DFT results

Mn3PdPt2Ni6 (C2/m)
functional: DFT-PBEsol
excess enthalpy over a mechanical mixture of P4/mmm MnPtNi2 and P4/mmm MnPdNi2: -2.745 meV per atom
ν_VRH: 0.291
polycrystalline longitudinal elastic wave velocity vl: 5.440 km s⁻¹
vt (polycrystal): 2.953 km s⁻¹
θD from the mean sound velocity: 427.7 K